First-principles data

* ordered Hf₀.₅Ti₀.₅O₂ (P2₁2₁2), (010) facet, 7.6 Å film: PBEsol ionization potential 6.52 eV
* GaAl4PSb4 (R3m), (11-20) surface, 8.5 Å film: PBEsol mean distance to the nearest neighbour 2.562 Å, distance between the film's outermost nuclei 7.242 Å, shortest distance between two atoms 2.326 Å